DFT results

crystal & space group & case & method & work function Φ [eV] \\
\hline
Ni₂SrSi₂ & #63 & (001) surface, outermost layer a half-occupied layer of Sr, subsurface Si & r2SCAN & 1.68 \\
Al₆PtLa₂Si₄ & #166 & (0001) surface, outermost layer Al, subsurface Si & r2SCAN & 4.23 \\
Au₄PdSr & #187 & (101̄0) surface, outermost layer Au, subsurface 2 Au & r2SCAN & 4.99 \\
Rh₂Nb & #65 & (001) surface, outermost layer Nb₂Rh, subsurface 3 Rh & r2SCAN & 4.56 \\